Calculated properties

Ni3IrCu2 in Fddd by r²SCAN -> net magnetization 0.45 μB per atom
Cd2Co3O8 in P-1 by r²SCAN+U -> electron DOS effective mass 6.4 mₑ, conduction-band effective DOS at room temperature 4e+20 cm^-3, energy difference from the first conduction band to the next with the same spin 0.19 eV, separation between the spin-up and spin-down conduction band minima 0.02 eV, m_h* 3.0 mₑ, valence band DOS mass 3.9 mₑ
KDy2Cl7 in P2_1/c by r²SCAN+rVV10 shifted to the HSE06 gap -> refractive index extrapolated to infinite wavelength 1.77, ion-clamped dielectric constant 3.13, refractive index n (λ = 589 nm) 1.80, zero-frequency electronic birefringence Δn(0) 0.030, optical birefringence at 589 nm 0.033, V_d 42
Zr6NbIn5 in Cmmm by r²SCAN -> small-sphere absorption in water over the 400–700 nm range 13 μm²/μm³, small-sphere absorption in water over the 700–1350 nm range 5.0 μm²/μm³
Rh4AuAl5 in P4/mmm by r²SCAN -> resistivity × MFP, worst axis 16.5 ×10⁻¹⁶ Ω m²
Cs2AgICl6 in I4/mmm by HSE06 -> theoretical smallest direct gap 0.60 eV, theoretical E_g^SOC 0.30 eV, theoretical E_g^dir (with SOC) 0.35 eV
La4Ir2Au in Pnma by r²SCAN -> closest La–Ir contact distance 2.84 Å, closest La–Au contact distance 3.30 Å
Zr2MnSi2 in P4/mbm by r²SCAN -> mean interband ε″ (800–2500 nm) 30
Ca2Pd3AgSn4 in P-4m2 by r²SCAN -> resistivity × MFP, worst axis 23.9 ×10⁻¹⁶ Ω m²
BeMnGa4Se8 in P-4 by r²SCAN -> AFM–PM transition temperature T_N 19 K, T_MF 32 K, Weiss temperature θ_W -44 K, total magnon bandwidth W_mag 3.9 meV, max. magnon speed 3.2 km s⁻¹, velocity of the slowest spin waves 1.3 km s⁻¹
NdPdP in P6_3/mmc by r²SCAN (remark: metallic, and in good metals electrons carry most of the heat) -> electronic contribution to the thermal conductivity at room temperature (Wiedemann–Franz law) 17 W/m-K, B/G 2.26, P-wave velocity V_P 4.91 km s⁻¹, transverse sound velocity 2.59 km s⁻¹, average sound speed v_avg 2.90 km s⁻¹, θ_D 316 K, κ_L,min 0.76 W/m-K
CrFeRh in I4mm by r²SCAN -> small-sphere absorption in water over the 400–700 nm range 10 μm²/μm³, small-sphere absorption in water over the 700–1350 nm range 2.4 μm²/μm³